DFT results

Compound & Space group & Case & Theory & Remark & Result & experimental value \\
\hline
tetragonal CuAg & No. 129 & - & HSE06 & - & DOS near E$_F$ (about ±0.2 eV) 0.231 states/eV per atom & - \\
monoclinic W$_3$Se$_3$S$_2$Te & No. 8 & - & PET-OMat-S+D3(BJ) (machine-learned potential) & - & B$_0$ 55 GPa & - \\
tetragonal HgNaKTe$_2$ & No. 119 & neutral potassium vacancy defect ($\mathrm{Vac_{K}}$), 25-atom simulation cell & PBEsol & - & calculated energy gap between occupied and unoccupied states 0.000 eV & - \\
Zr2V3Pt & P63/mmc & (10-10) surface, 13.2 Å film & WC & - & work function φ 3.08 eV & - \\
monoclinic Zn$_5$MgO$_6$ & No. 12 & neutral magnesium-on-zinc antisite defect ($\mathrm{Mg_{Zn}}$) (site 3 of 3), 36-atom simulation cell & HSE06 & - & mean radial shift ⟨Δr⟩ of the defect's first neighbours (negative if inward) -0.022 Å; maximum displacement of a host atom from its unrelaxed position 0.027 Å & - \\
tetragonal AuRh$_2$Y$_2$ & No. 127 & (100) face, 10.7 Å slab & r²SCAN & - & DOS near E$_F$ (about ±0.2 eV) 0.531 states/eV per atom & - \\
rhombohedral PbZrSr$_2$O$_6$ & No. 146 & - & SevenNet-l3i5 (machine-learned potential) & - & B$_0$ 116 GPa & - \\
trigonal SnPdF$_6$ & No. 163 & indium-for-palladium substitution ($\mathrm{In_{Pd}}$), site fraction 1/6 & r²SCAN & - & ΔE$_{sub}$ -5.80 eV & - \\
hexagonal GaNbTiC & No. 187 & - & PBEsol & - & DOS near E$_F$ (about ±0.4 eV) 0.328 states/eV per atom & - \\
hexagonal InAg & No. 191 & (10$\bar{1}$0) face, 18.1 Å slab & r²SCAN & - & surface formation energy 0.56 J/m² & - \\
Al2B4N5P & R3 & sheet, 2 layers & r²SCAN & doubtful & ionization potential 5.53 eV & - \\
tetragonal InSc & No. 123 & zirconium-for-scandium substitution ($\mathrm{Zr_{Sc}}$), site fraction 1/16 & r²SCAN & - & lattice constant a 3.219 Å; lattice parameter c 4.289 Å; average distance from the dopant site to its 12 nearest neighbors 3.156 Å; volume change per atom -0.186 % & - \\
triclinic Ga$_3$Al$_5$N$_4$P$_4$ & No. 1 & - & r²SCAN & - & formation enthalpy -0.72 eV atom⁻¹ & - \\
rhombohedral As$_3$Se$_4$ & No. 166 & two-dimensional structure, 1-layer slab & rev-vdW-DF2 & - & energy of cleavage 0.36 J/m² & - \\
tetragonal B$_3$N$_2$As & No. 119 & neutral interstitial nitrogen ($\mathrm{N_{i}}$), vs. pure elements, 30 atoms/cell & r²SCAN & - & formation energy E$_f$ 1.39 eV & - \\
chalcopyrite-type zinc germanium diphosphide & - & - & MACE-MPA-0 (machine-learned potential) & - & formation enthalpy -0.22 eV atom⁻¹ & formation enthalpy = -0.251 eV/atom \\
rhombohedral SrLi$_2$Na$_2$P$_2$ & No. 166 & (11$\bar{2}$0) face, 11.1 Å slab & r²SCAN & - & ionization potential 3.62 eV & - \\
α-strontium carbodiimide & - & barium-for-strontium substitution ($\mathrm{Ba_{Sr}}$), site fraction 1/8 & PET-MAD-S 1.6 (machine-learned potential) & - & ΔE$_{sub}$ 0.19 eV & - \\
Co$_5$Cr & - & film, in (100) orientation,, thickness ≈ 7 Å, indexed as {110} in the underlying cubic cell, Mn substituted for the outermost Co & LDA & doubtful & total magnetic moment per atom 1.28 Bohr magnetons per atom & - \\
Ga2SbBi & P-4m2 & neutral Bi vacancy, 32-atom cell, from the pure elements & HSE06 & doubtful: it includes the strain energy of another functional's geometry & formation energy E$_f$ 2.88 eV & - \\
WTi2O6 & P-31m & (10-10) surface, 8.6 Å film & HSEsol & - & highest spin moment of any atom 0.697 Bohr magnetons & - \\
monoclinic Bi$_5$Ga$_2$Ba$_5$ & No. 12 & - & PBEsol & - & V/N 36.1 Å^3/atom & - \\
tetragonal Pd$_5$VAs & No. 123 & - & MGGAC & - & DOS near E$_F$ (about ±0.4 eV) 0.425 states/eV per atom; spin polarisation of the electronic states near the Fermi level 48.06 %; highest spin moment of any atom 2.037 Bohr magnetons & - \\
monoclinic Sc$_2$YLaO$_8$ & No. 8 & - & r²SCAN & - & calculated electronic band gap 3.85 eV & - \\
monoclinic CdTl$_3$Sb & No. 11 & - & PBEsol & doubtful: the k-mesh, or the interpolation on it, may be too coarse & average nearest-neighbor distance ⟨d$_{NN}$⟩ 3.194 Å; lattice constant a 5.297 Å; cell parameter along the b axis 5.076 Å; lattice parameter c 10.44 Å; conventional unit-cell parameter β 104.1 deg & - \\
Pt2Si & I4/mmm & Ga substituting for Pt, 6.25% Ga & HSE06 & - & DOS near E$_F$ (about ±0.4 eV) 0.267 states/eV per atom & - \\
monoclinic InBi$_3$Te$_6$ & No. 8 & germanium-for-bismuth substitution ($\mathrm{Ge_{Bi}}$) (site 3 of 3), site fraction 1/9 & r2SCAN+D3(BJ) & doubtful: it includes the strain energy of another functional's geometry & ΔE$_{sub}$ 0.97 eV & - \\
Mn4FeGe3 & P-31m & neutral Mn interstitial, 32-atom cell & HSE06 & - & DOS near E$_F$ (about ±0.4 eV) 0.355 states/eV per atom; spin polarisation of the electronic states near the Fermi level -33.18 %; cell spin magnetic moment 67.36 Bohr magnetons; highest spin moment of any atom 3.814 Bohr magnetons & - \\
TaMoB & - & (001) film, about 8 Å thick (on the ordered crystal's own axes) & vdW-DF3-opt1 & - & DOS near E$_F$ (about ±0.2 eV) 0.703 states/eV per atom & - \\
In6Al7 & R-3m & (10-11) surface, 14.3 Å film & PBEsol & - & average nearest-neighbor distance ⟨d$_{NN}$⟩ 2.898 Å; slab thickness between the outermost nuclei 13.80 Å; shortest interatomic distance 2.743 Å & - \\
cubic RhNbSb & No. 216 & (110) face, 10.9 Å slab & HSE06 & - & total magnetic moment per atom 0.07 Bohr magnetons per atom & - \\
hexagonal Zn$_4$Ni$_3$ & No. 176 & gold-for-zinc substitution ($\mathrm{Au_{Zn}}$) (next to 9 Ni and 3 Zn), site fraction 1/16 & r²SCAN & - & DOS near E$_F$ (about ±0.4 eV) 0.580 states/eV per atom & - \\